DFT results

[DFT-r2SCAN] interstitial hydrogen close to the interface of o-HfO2(100) with amorphous SiO2, site in a-SiO2 at 0.9 Å from interface no. 1, bound to 1 O in the +1 state and to 1 Si in the -1 state (remark: one site in one model; a metastable level in HSE06; the H stays a proton, with its electrons on the stack's own atoms; the same calculation in HSE06 missed its lab check): thermodynamic transition level (0/-1) with respect to the valence band maximum of orthorhombic HfO2 = 1.33 eV